clean (110) surface of tantalum, surface Ta atom (bonded to H and 10 Ta, and to C and Si of the adsorbate; 0.2 Å above the adsorbate-free surface's top heavy atom) beside reacted SiHMe3 (split into C3H9Si (on Ta) and H (on Ta)), surface coverage 0.81 nm⁻² | r²SCAN on r²SCAN+rVV10 geometries (remark: other products may be lower) | Bader charge on Ta in the ground state 0.17 e | Bader charge on Ta in the core-hole state, including the charge of the hole -0.55 e